Computed values

We ran HSE06 on r²SCAN+rVV10 geometries on a CuInP2S6-type monolayer of AgLaP2Se6 (uniform polarization reversal at fixed lattice) (remark: not checked against measurements; not at this method's own saddle) and found that its switching energy barrier is 137.93 meV per 10-atom cell.